First-principles data

Q: What does r2SCAN-D4//rev-vdW-DF2 give for gaseous WOCl4 in the saturated vapor over solid WOCl4 (chain structure, space group I4, 1 formula unit per primitive cell) (remark: the same calculation in rev-vdW-DF2 missed its lab check on differences between like compounds; melting and decomposition are ignored)?
A: The mole fraction (at the temperature where the vapor pressure is 1 Torr) is 1.

Task: estimate the r2SCAN molecular dynamics result for one impact of a neutral 50 eV Ar atom on bare monoclinic HfO2(-111) (incident along the normal, on a line that passes 0.83 Å from O 1.0 Å below the top and 1.46 Å from Hf 1.5 Å below the top, slab at 0 K, depths below the host's highest atom, negative above it) (remark: one trajectory, not a mean).
Answer: kinetic energy of the projectile (at 26.5 fs) 11.99 eV, kinetic energy of the projectile (at 31.8 fs) 12.63 eV, kinetic energy of the projectile (at 93.7 fs) 1.41 eV, kinetic energy of the projectile (at 214.4 fs) 1.08 eV, kinetic energy of the projectile (at 279.7 fs) 3.21 eV and kinetic energy of the projectile (at 339.9 fs) 3.88 eV

Task: estimate the rev-vdW-DF2//r2SCAN+rVV10 result for the reaction Al* + 3 F* + SiI4(g) → Al vacancy + AlF2I(g) + SiFI3(g) at a top Al atom (originally bonded to 5 F) on non-crystalline AlF3 (1.39 nm^2 surface supercell) (remark: r2SCAN+rVV10 missed its lab check on which materials etch; one site of one small amorphous model).
Answer: overall reaction energy per atom removed 3.53 eV

Q: What does rev-vdW-DF2 give for an ordered monolayer of the sulfonic acid C12H26O3S (R-SO3H → RSO3* + ½ H2, R = dodecyl) on bare Co(0001) (3.17 molecules per nm², 1 per cell) (remark: not checked against measurements; uncertain by about 0.2 μB)?
A: The change in the ferromagnetic slab's spin moment on coating is 0.1 μB per molecule.